tetragonal MgNiO2 (I4_1/amd) by AM05+SOC (remark: not the ground state) → magnetic moment 0.4 μB per atom
Y2TeSe3 (P-4m2) by r2SCAN meta-GGA → mean atomic volume 25 Å³/atom
LaYHgZn (F-43m) by mBEEF → E_form -0.5 eV atom⁻¹
tetragonal ordered Sc0.5In0.5N (P-4m2), uniaxial strain ∥ [001]: -0.75% by SevenNet-l3i5 (machine-learned potential) → strain energy per atom 0.184 meV/atom, σ (uniaxial, tension positive) -0.513 GPa
monoclinic La2LuAlO6 (P2_1/c) by r2SCAN+D3(BJ)-ATM (remark: doubtful) → electron effective mass m* 3.12 m0
orthorhombic Fe3NiCo2 (Cmmm), fixed Fe3PtCo2 cell by DFT (PBEsol) (remark: without LO-TO splitting) → highest Γ-point phonon frequency 266 1/cm
trigonal ordered In0.75Ga0.25N (P3m1) by HSE06 hybrid DFT → calculated bandgap 1.0 eV
beta-NaFeO2-type MgSiN2 by DFT (PBEsol) → mean atomic volume 11 Å³/atom
monoclinic Sr2Sc2O5 (C2/m) by N12 → E_form -3.1 eV atom⁻¹
tetragonal Ti6Mo2CuNi3 (I4mm) by r2SCAN+rVV10 (remark: doubtful: the cell and its end members may not have kept one structure) → mixing enthalpy with respect to P4/mmm Ti3MoCu2 and P4/mmm Ti3MoNi2 2.893 meV/atom
Mg2Cu6C (Fm-3m) by PET-MAD-S 1.6 (machine-learned potential) → mean atomic volume 12 Å³/atom
NaLaScNbO6 (R3) by DFT (PBEsol) → ε(0) 18